DFT results

rigid-ion Morse (force field) gives ordered Mg0.5Zn0.5SiO3 (#146) a cell volume per atom of 9.0 Å3/atom.
r²SCAN+rVV10 gives an atomically thin sheet of TiSnSe4 (#11) (2 layers thick) a CBM depth below vacuum of 5.48 eV.
PBEsol+D3(BJ) gives a (11-20)-oriented ZnSiN2 surface (#160) (film thickness 6.1 Å) a CBM depth below vacuum of 4.32 eV.
r²SCAN predicts that As substituting for P in Pd3P (Pnma) (1 in 8) has a substitution energy of 0.65 eV.